{"compound": "antiparallel bilayer of GaS on H-MoTe2 in AbA BaaB stacking", "system": "sites lettered from the bottom, anions in capitals, strained to a common lattice", "method": "LDA", "remark": "not checked against measurements", "calculated band gap [eV]": 1.18}
{"compound": "stack of SiO2 on 3C-SiC(001)", "system": "interface 2", "method": "HISS", "remark": "one small model of the interface; the same calculation in HSE06 missed its lab check", "valence band offset (VBM of 3C-SiC less that of amorphous SiO2) [eV]": 2.42, "conduction band offset (CBM of amorphous SiO2 less that of 3C-SiC) [eV]": 3.37}
{"compound": "polar orthorhombic HfO2 (space group 29) with cation-site Lu at 18.8% and compensating O vacancies on 4.69% of the O sublattice", "system": "stress-free, one quasi-random Hf26Lu6O61 cell, single domain, axis 1 the long one and 3 along the polarization as counted from fluorite", "method": "r²SCAN+rVV10", "remark": "not checked against measurements; the polar phase is strongly distorted; a more distorted form of the stress-free polar phase is lower", "piezoelectric constant e33 [C/m²]": 0.32, "piezoelectric constant e31 [C/m²]": 1.17, "piezoelectric constant e32 [C/m²]": -0.07, "piezoelectric constant e15 [C/m²]": 0.42, "piezoelectric constant e24 [C/m²]": 0.92}
{"compound": "amorphous In-Ga-Zn oxide (In:Ga:Zn = 2:3:1)", "system": "O atom (bonded to 3 Ga; 3.40 Å from the defect) at interstitial H (charge -1; as H on metal; nearest metals Ga at 1.6 Å, In at 2.2 Å, Ga at 3.0 Å, Zn at 3.0 Å and Ga at 3.3 Å)", "method": "r²SCAN", "remark": "such values missed their lab check; a learned potential made the glass; usually not the lowest form at this charge; includes a lasting rearrangement of the glass", "quadrupole coupling C_Q of ¹⁷O [MHz]": 5.63, "field-gradient asymmetry η": 0.21}
{"compound": "the reaction COOH* → CO2* + H* on Ru(0001)", "method": "optB88-vdW//rev-vdW-DF2", "remark": "not checked against measurements", "reaction energy (each species adsorbed separately) [eV]": -0.09}
{"compound": "LiNbO3", "space_group": "R3c", "system": "LiNbO3-type structure, in shear on (0001) along [1-100], other stresses relaxed", "method": "r²SCAN", "remark": "not checked against measurements", "engineering shear strain at the peak stress [%]": 15.8}
{"compound": "Si(111)-2×2 adatom surface, otherwise clean", "system": "reaction CH3* + H* → CH4(g) (recombinative desorption) at an adatom and the nearest rest atom (Si-CH3 and Ge-H), 1.54 nm² cell", "method": "transition-state theory on HSE06-D3(BJ)//r²SCAN+rVV10", "remark": "r2SCAN+rVV10 missed its lab check on barriers", "log10 of the rate constant of crossing the barrier in s⁻¹ (400 °C)": -6.6, "log10 of the rate constant of crossing the barrier in s⁻¹ (600 °C)": -1.4, "log10 of the rate constant of crossing the barrier in s⁻¹ (800 °C)": 1.8, "log10 of the rate constant of crossing the barrier in s⁻¹ (1000 °C)": 4.1}
{"compound": "an isolated pair of neutral Li and Sb atoms", "system": "lowest electronic state found, relative to the separate atoms", "method": "scalar-relativistic r²SCAN", "remark": "not checked against measurements", "interaction energy (0.1 Å apart) [eV]": 10195.3, "interaction energy (0.125 Å apart) [eV]": 7036.4, "interaction energy (0.15 Å apart) [eV]": 5133.5, "interaction energy (0.2 Å apart) [eV]": 3058.6, "interaction energy (0.25 Å apart) [eV]": 1959.6, "interaction energy (0.3 Å apart) [eV]": 1300.5}
{"compound": "the reaction cyclo[C(CHCH)CCHCHCH]* → cyclo[C(CCH)CCHCHCH]* + H* on Rh(211)", "method": "harmonic transition-state theory on RPBE//rev-vdW-DF2", "log10 of the forward rate constant in s⁻¹ (200 °C)": 8.7, "log10 of the forward rate constant in s⁻¹ (300 °C)": 9.5, "log10 of the forward rate constant in s⁻¹ (400 °C)": 10.1, "log10 of the backward rate constant in s⁻¹ (300 °C, per site at unit coverages)": 6.9}
{"compound": "polar orthorhombic (Pca21) HfO2", "system": "(011) film at -2% biaxial strain, uniform polarization reversal with the polar and spacer layers swapping roles", "method": "r²SCAN", "remark": "the same calculation in r2SCAN+rVV10 missed its lab check; real films switch at far lower fields", "intrinsic coercive field from the path's steepest slope (forward) [MV/cm]": 18.1, "intrinsic coercive field from the path's steepest slope (backward) [MV/cm]": 18.7}
{"compound": "Sc-doped wurtzite GaN with Sc on 41.7% of cation sites", "system": "(0001) film at 0% biaxial strain, one quasi-random Ga28Sc20N48 cell", "method": "HSE06 on r²SCAN+rVV10 geometries", "remark": "this method missed its lab check", "calculated band gap (counting any defect levels) [eV]": 3.82}
{"compound": "polar orthorhombic (Pca21) HfO2 with La on 12.5% of the cation sites, Ti on 6.25% of the cation sites and compensating vacancies on 3.12% of the O sites", "system": "stress-free, one quasi-random Hf26La4Ti2O62 cell, uniform polarization reversal with the polar and spacer layers swapping roles", "method": "r²SCAN+rVV10", "remark": "not checked against measurements; the polar phase is strongly distorted", "energy of the reversed state relative to the start, with the dopants left in place [meV per formula unit]": 19.2, "spontaneous polarization (half the charge switched along c) [μC/cm²]": 36.8}
{"compound": "PdAl", "space_group": "P213", "system": "interstitial N", "method": "LAK + defect scattering theory", "remark": "not checked against measurements", "residual resistivity in the dilute limit [μΩ cm per at.%]": 53.2}
{"compound": "InGaZnO4", "space_group": "#10", "system": "pair made of a Ga vacancy defect and Al at the Ga position, Ga and Zn ordered in rows, charge -2, spin 1/2, about Cs symmetry, nucleus: Al with 5 O at 1.81 to 1.91 Å, part of the defect, 1.83 Å from the atom with the most spin", "method": "DD-PBE0 on HSE06 geometries", "net spin on the atom (in its Voronoi cell) [electrons]": -0.013}
{"compound": "gas-phase dissociative ionization e⁻ + Si(CH2SiMe3)F3 → Si(CH2SiMe3)F2 + F⁺ + 2 e⁻", "method": "PBE0-D3(BJ)//ωB97X-D3(BJ)", "remark": "not checked against measurements", "thermochemical threshold energy at 0 K [eV]": 24.19}
{"compound": "adsorbed SiH2Br2 on Si-terminated C54-TiSi2(111)", "method": "r²SCAN+rVV10//rev-vdW-DF2", "remark": "the same calculation in rev-vdW-DF2 missed its lab check on binding energies; some starts fell apart, so it may be short-lived", "harmonic free energy of adsorption at 10 Pa (200 °C) [eV]": 0.64, "harmonic free energy of adsorption at 10 Pa (300 °C) [eV]": 0.90, "harmonic free energy of adsorption at 10 Pa (400 °C) [eV]": 1.15}